Simulation summary

compound  symmetry  system  method  volume [Å³ per atom]
SnS3  P21/m  at 1.5 GPa  r2SCAN+rVV10  23